{"formula": "aqueous [Zr(H2PO4)2(H2O)6]²⁺", "case": "square antiprismatic, singlet, ligand bound by 2 phosphoryl O, protonated at phosphoryl O ×4; ligand, in any protonation state: phosphate", "xc": "B3LYP-D4/C-PCM with 12 explicit outer waters", "mean bond length from Zr to the ligand's phosphoryl O [Å]": 2.061, "mean bond length from Zr to water [Å]": 2.283, "number of hydrogen bonds donated to the outer waters": 12, "number of hydrogen bonds accepted from the outer waters": 3}